| formula | case | theory | remark | result |
|---|---|---|---|---|
| gaseous AsOBr2 | name: dibromooxoarsenic | ωB97M-V//ωB97X-D3(BJ) | spin-contaminated | Br 4p share of the orbital emptied by vertical ionization 48 %; As 4p share of the orbital emptied by vertical ionization 20 %; As 4s share of the orbital emptied by vertical ionization 16 %; O 2p share of the orbital emptied by vertical ionization 14 %; root-mean-square radius of the orbital emptied by vertical ionization 2.1 Å |
| gaseous GeClBr | name: bromochlorogermylene | ωB97M-V//ωB97X-D3(BJ) | - | Br 4p share of the orbital emptied by vertical ionization 40 %; Ge 4s share of the orbital emptied by vertical ionization 21 %; Cl 3p share of the orbital emptied by vertical ionization 20 %; Ge 4p share of the orbital emptied by vertical ionization 17 %; root-mean-square radius of the orbital emptied by vertical ionization 2.1 Å |